First-principles data

Formula & Method & Interface spacing [angstrom] \\
\hline
Sb(0001) deposited on PbWO4(001) & r2SCAN+rVV10 & 2.74 \\
Ag(111) deposited on MoO3(100) & r2SCAN+rVV10 & 2.11 \\
Pd(111) deposited on Sr-terminated SrSnO3(010) & r2SCAN+rVV10 & 2.38 \\
Pt(111) deposited on β-gallia-structured Ga2O3(100) & r2SCAN+rVV10 & 2.43 \\
Mg(0001) on TiO2-ended SrTiO3(001) (cubic perovskite structure) & r2SCAN+rVV10 & 1.61 \\
Pd(001) on NaF(001) (rock salt structure) & r2SCAN+rVV10 & 2.65 \\
NiAl(110) deposited on CaTiO3(001) & r2SCAN+rVV10 & 2.41 \\
Ir(111) deposited on CaWO4(001) & r2SCAN+rVV10 & 2.28 \\
Li(110) on MgAl2O4(001) (spinel structure) & r2SCAN+rVV10 & 1.88 \\
Ir(111) deposited on Mg-terminated KMgF3(001) & r2SCAN+rVV10 & 2.71 \\
Ir(001) deposited on Ta3N5(011) & r2SCAN+rVV10 & 1.01 \\
NiAl(110) deposited on Sr2TiO4(001) & r2SCAN+rVV10 & 2.51 \\
Pd(111) deposited on Li2SiO3(100) & r2SCAN+rVV10 & 2.29 \\
Pd(001) deposited on La2SiO5(−101) & r2SCAN+rVV10 & 1.70 \\
W(110) deposited on Li3PO4(110) & r2SCAN+rVV10 & 2.37 \\
CuPd(110) deposited on Hf-terminated SrHfO3(010) & r2SCAN+rVV10 & 2.09 \\